Simulation summary

We ran r²SCAN on Hf2Nb4C3 (C2/m) and found that its ΔH_f is -0.67 eV per atom. When Au2HfN2Zr5 (I4/mmm, No. 139) is calculated with PET-OMat-S (machine-learned potential), the ΔH_f is -1.01 eV per atom. We ran DFT-LDA on HfO3Sr (Cmcm, No. 63) and found that its ΔH_f is -3.65 eV per atom. Experiment gives HfO3Sr (monoclinic) a formation enthalpy of -1827 kJ/mol. We ran HSE on Ti2NbMo3 (Amm2) (remark: doubtful: it includes the strain energy of another functional's geometry) and found that its ΔH_f is -0.10 eV per atom. When AuInNi2 (P6mm, No. 183) is calculated with GGA-PBEsol, the ΔH_f is -0.01 eV per atom. We ran r²SCAN on HfN6Ti4Zr (Cm, No. 8) and found that its ΔH_f is -1.95 eV per atom. When Ag2Au4CdSn2 (Cm, No. 8) is calculated with r²SCAN, the ΔH_f is -0.05 eV per atom. When Br5RbSn2 (I4/mcm, No. 140) is calculated with HSE, the ΔH_f is -1.15 eV per atom. We ran GGA-PBEsol on HfO4V (P2/c, No. 13) and found that its ΔH_f is -2.95 eV per atom. When HfO4W (I4_1md, No. 109) is calculated with r²SCAN, the ΔH_f is -2.75 eV per atom. We ran MACE-MPA-0 (machine-learned potential) on Ga2Ti2W (P4/mbm, No. 127) and found that its ΔH_f is -0.32 eV per atom. When AlGa2LaPt (Imm2, No. 44) is calculated with GGA-PBEsol, the ΔH_f is -0.87 eV per atom. When P10Si7Sr (P1, No. 1) is calculated with optB88-vdW, the ΔH_f is -0.30 eV per atom. When Cr9W4 (R-3m, No. 166) is calculated with r2SCAN+rVV10, the ΔH_f is 0.27 eV per atom. We ran BLYP+D3 on BiSbSe3 (Cm, No. 8) (remark: doubtful: it includes the strain energy of another functional's geometry) and found that its ΔH_f is -0.31 eV per atom. We ran DFT-LDA on BaCdSe4Ti (P2_1/m, No. 11) (remark: doubtful: it includes the strain energy of another functional's geometry) and found that its ΔH_f is -1.12 eV per atom. We ran r2SCAN+D3(BJ)-ATM on Al2CV3 (P4_132, No. 213) and found that its ΔH_f is -0.49 eV per atom. When CoGaNbRh (F-43m, No. 216) is calculated with BEEF-vdW (remark: doubtful: it includes the strain energy of another functional's geometry), the ΔH_f is -0.38 eV per atom. We ran PET-MAD-S 1.6 (machine-learned potential) on HfS2 (Fd-3m, No. 227) and found that its ΔH_f is -1.83 eV per atom. We ran r2SCAN+SOC on KPbP (P63mc) (remark: doubtful: it includes the strain energy of another functional's geometry) and found that its ΔH_f is -0.39 eV per atom. We ran HSE on Au3La (P6_3/mmc, No. 194) and found that its ΔH_f is -0.67 eV per atom. When Y2Sc2GeBiTe2 (P2/m) is calculated with PET-MAD-S 1.6 (machine-learned potential), the ΔH_f is -1.25 eV per atom. We ran r2SCAN+rVV10 on Ba2FeO9Sn2Sr (P3m1, No. 156) (remark: doubtful: it includes the strain energy of another functional's geometry) and found that its ΔH_f is -2.44 eV per atom. When Sc4AsS3 (I4/mmm) is calculated with WC (remark: doubtful: it includes the strain energy of another functional's geometry), the ΔH_f is -1.96 eV per atom.